amorphous InGaZnO4 of low density (5.53 g/cm³), O atom (bonded to 1 In and 3 Zn; 3.34 Å from the defect) at an O vacancy (charge +2; the missing O was bonded to 2 In and 1 Zn; nearest metals In at 2.2 Å, In at 2.4 Å, Zn at 2.6 Å, Zn at 3.7 Å and Zn at 3.7 Å) by LAK on r2SCAN geometries (remark: such values missed their lab check; a learned potential made the glass; the sign means little, as η is near 1) -> quadrupole coupling C_Q of ¹⁷O -2.59 MHz